Simulation summary

| Formula | Space group | Method | Result |
|---|---|---|---|
| Mg₇Rh | R-3m | r²SCAN | avg. Bader charge (Mg) 0.83 e; avg. Bader charge (Rh) -5.80 e |
| Ag₂BeGeS₄ | I-4 | r²SCAN | avg. Bader charge (Ag) 0.45 e; avg. Bader charge (Be) 1.68 e; avg. Bader charge (Ge) 1.43 e; avg. Bader charge (S) -1.00 e |